Calculated properties

formula  symmetry  system  method  remark  result  measured
ZrW2N4  No. 60  (100) surface  DFT-r2SCAN  may be polar  γ_surf 3.90 J/m2  -
La6Cu7ScO14  R-3  -  r²SCAN, quasi-harmonic to first order  -  mean linear thermal expansion coefficient at 300 K from r2SCAN 2.7 ×10⁻⁶ K⁻¹; r²SCAN mean coefficient of linear thermal expansion (CLTE) between 300 and 1000 K 3.7 ×10⁻⁶ K⁻¹; average Grüneisen parameter at 300 K (r2SCAN) 0.44; isochoric temperature derivative of pressure at 300 K from r2SCAN 0.89 MPa/K  -
Rb2Sn2S3  No. 199  -  r²SCAN+rVV10  -  shear modulus of elasticity 3 GPa; Young modulus 7 GPa  -
ReRuB4  No. 187  -  DFT-r2SCAN  -  density 10.19 g/cm3; decomposition energy (negative if stable) -6 meV atom⁻¹; total density of states (TDOS) at EF 0.17 per eV per atom  -
Ti2NbSi  No. 63  -  DFT-r2SCAN  -  Drude plasma frequency calculated with r2SCAN 3.09 eV; r2SCAN square-wire resistivity ρ (w = 8 nm, T = 300 K) 47.1 μΩ-cm; r2SCAN electron-phonon resistivity at 77 K in the Ziman approximation 4.69 μΩ-cm; τ_Drude (300 K, r2SCAN) 12.5 fs; temperature coefficient of the phonon-limited resistivity at 300 K in r2SCAN 0.386 % per K; ρ_max/ρ_min over crystal directions 1.75  -
Sb2Te3  C2/m  temperature: 600, bands: hse06, carriers: electrons, doping: 19  perturbation theory (r²SCAN)  -  ε∞ (AMSET input) 27.8  -
Fe2GeN3  No. 36  -  DFT-r2SCAN  -  formation energy from the elements -0.10 eV per atom  -
CaYMgSi2  No. 62  -  DFT-r2SCAN  -  total magnetic moment per atom 0.00 Bohr magnetons per atom  -
TlSbS2  C2/c  -  DFT-r2SCAN  -  density 5.70 g/cm3; decomposition energy (negative if stable) 18 meV atom⁻¹; E_coh 3.04 eV per atom  TlSbS2 (weissbergite, P-1): density = 5.79 g/cm³
AgZn2AlO4  No. 121  -  DFT-r2SCAN  -  largest principal value of the r2SCAN BTE lattice thermal conductivity tensor at 300 K 4.49 W/m-K  -
BaCa2Cd6P6  P-31m  -  DFT-HSE06  -  theoretical direct band gap 1.47 eV; theoretical band gap with SOC 1.44 eV  -
NaAg3Sc4S8  No. 166  -  HSEsol  -  theoretical Eg 2.14 eV  -